Compound & Symmetry & Theory & Result \\
\hline
La₅YN₄ & C2/m, monoclinic & DFT-r2SCAN & magnetisation 0.013 T; spin polarisation at Fermi level 13 % \\
CrCo₅As & P4/mmm, tetragonal & DFT-r2SCAN & states at the Fermi level 0.80 per eV per atom \\
CsRbCaH₄ & I4mm, tetragonal & DFT-r2SCAN & volume 22.3 Å³ per atom \\
Bi₂FeO(SeO₃)₂Cl₃ & P2₁/m, monoclinic & r2SCAN+U+rVV10 & energy above hull 0.0 meV/atom; density 5.66 g/cm³; formation energy with spin-orbit coupling -1.173 eV/atom \\
UIClF & R3m & r2SCAN+rVV10 & mean Bader basin volume (U) 20.4 Å³; mean Bader basin volume (I) 44.2 Å³; mean Bader basin volume (Cl) 31.0 Å³; mean Bader basin volume (F) 11.7 Å³ \\
La2IrPdAg & P4/nmm & DFT-r2SCAN & states at the Fermi level 0.33 per eV per atom \\
Mg5In2 & Ibam & DFT-r2SCAN & mean Bader basin volume (Mg) 9.2 Å³; mean Bader basin volume (In) 57.0 Å³ \\
Mo₅CrSi₂ & P-4m2, tetragonal & DFT-r2SCAN & permittivity at 633 nm (ε1) 6.3; permittivity at 633 nm (ε2) 37 \\